Simulation summary

crystal & symmetry & system & theory & remark & result \\
\hline
diffusion of the pair of substitutional As and a vacancy on Si sites along the (103)[010] symmetric tilt grain boundary in C11b WSi2 & - & - & GGA-PBEsol & not checked against measurements & migration barrier (along [010]) 1.63 eV; migration barrier (along [-301]) 2.10 eV; migration barrier in the easiest direction minus the bulk's 0.64 eV; migration barrier in the easiest direction minus the bulk's, plus the segregation energy -0.47 eV \\
individual silver atom adsorbed on the (111) surface of rhodium under an equibiaxial compressive strain of 3% & - & - & r²SCAN+rVV10 & not checked against measurements; the slab's magnetism may be an artefact & hopping diffusion barrier in the easiest direction 0.073 eV \\
V_N near the HfO2/GaN(0001) interface & - & GaN (000-1) N-face against HfO2, interface 2, 3.5 Å into GaN, site bonded to 4 Ga & HSE & one site in one model; a metastable level; this method missed its lab check & transition level above valence band of GaN (+3/+2) 0.85 eV; transition level below conduction band of GaN (+3/+2) 2.36 eV; transition level above valence band of amorphous HfO2 (+3/+2) 1.50 eV; transition level below conduction band of amorphous HfO2 (+3/+2) 4.05 eV; transition level above valence band of GaN (+2/+1) 0.72 eV; transition level below conduction band of GaN (+2/+1) 2.49 eV \\
4H-SiC & P63mc & C on Si's site next to P on Si's site, 4H polytype, charge 0, spin 1/2, on the quasi-cubic site of Si and the quasi-cubic site of Si, about C1 symmetry, nucleus: C with 1 C at 1.56 Å and 3 Si at 1.89 to 1.95 Å, 1.56 Å from the atom with the most spin & r²SCAN on HSE06 geometries & this charge is never the stable one & net spin on the atom (in its Voronoi cell) 0.004 electrons \\
wurtzite ZnO & - & C_O defect, spin-polarized, total moment 2 μB at charge state 0 and 1 μB at charge state -1 & HSE06 + one-dimensional multiphonon theory & from an extrapolated curve; other routes probably dominate; such values missed their lab check badly, and real capture can be far faster & direct multiphonon capture cross-section at 300 K (hole capture at charge -1) 8e-22 cm²; direct multiphonon capture cross-section at 150 K (hole capture at charge -1) 3.4e-23 cm²; direct multiphonon capture cross-section at 450 K (hole capture at charge -1) 1.5e-20 cm²; direct multiphonon capture coefficient at 300 K (hole capture at charge -1) 7.1e-15 cm³/s; activation energy of the capture cross-section near 300 K (hole capture at charge -1) 0.17 eV \\
monoclinic ZrO2 & P21/c & N_O-Ga_Zr, charge +3, at a 3-fold site of O, C1 symmetry, atom: the defect's N, with 2 O, 1 Ga and 1 Zr as neighbours & r²SCAN & - & single-atom (Einstein) wavenumber (stiffest axis, with all other atoms held) 989 cm-1; single-atom (Einstein) wavenumber (middle axis, with all other atoms held) 800 cm-1; single-atom (Einstein) wavenumber (softest axis, with all other atoms held) 422 cm-1 \\
amorphous oxide of In and Zn in the atomic ratio 5:1 & - & Zn atom (bonded to 4 O at 1.93 to 2.05 Å), defect-free, melt-quenched sample 7 & HSE06 on r²SCAN geometries & such values missed their lab check; a learned potential made the glass; the sign means little, as η is near 1 & quadrupole coupling C_Q of ⁶⁷Zn -23.8 MHz \\
amorphous oxide of In and Ga in the atomic ratio 2:1 & - & metal with a share of the trapped electrons at an O vacancy holding one H (charge -1; with two electrons trapped on metals) & LAK ΔSCF on r²SCAN geometries & not checked against measurements; a learned potential made the glass; without the cell's charged background, about 0.2 eV higher per unit of positive charge; most sites may ionize in a larger cell; some sites aren't minima in HSE06; some sites include a lasting rearrangement of the glass; most sites are probably less stable than at charge +1 & core-level In 3d binding-energy shift (relative to its element's mean in the defect-free film, lowest of 26 sites where that is In) -0.76 eV; core-level In 3d binding-energy shift (relative to its element's mean in the defect-free film, highest of 26 sites where that is In) -0.09 eV; core-level In 3d binding-energy shift (relative to its element's mean in the defect-free film, mean over the 3 sites where it's bonded to 3 O) -0.54 eV; core-level In 3d binding-energy shift (relative to its element's mean in the defect-free film, mean over the 3 sites where it's bonded to 3 O and 1 H) -0.19 eV; core-level In 3d binding-energy shift (relative to its element's mean in the defect-free film, mean over the 13 sites where it's bonded to 4 O) -0.45 eV; core-level In 3d binding-energy shift (relative to its element's mean in the defect-free film, mean over the 4 sites where it's bonded to 5 O) -0.47 eV \\